Calculated properties

M-type lutetium tantalate [C2/c], hydrogen replacing oxygen (3-fold site), x_H = 6.25% by r2SCAN => net spin moment of the cell 1 μB, largest spin moment on one atom 0.635 μB
BaMoO₃ [R3̄m], neutral molybdenum monovacancy (site 1 of 2), simulation box of 30 atoms by r2SCAN (remark: doubtful) => net spin moment of the cell 4 μB
Co₃Pd [P4/mmm], neutral interstitial oxygen atom, simulation box of 32 atoms by HISS (remark: doubtful: the cells may be in different spin or electronic states, so their differences needn't come from the stated change) => net spin moment of the cell 47.61 μB, largest spin moment on one atom 2.228 μB
Al7P2As3Sb2 [R3m], neutral Al interstitial, 56-atom cell by optB88-vdW (remark: doubtful) => net spin moment of the cell 0.334 μB, largest spin moment on one atom 0.035 μB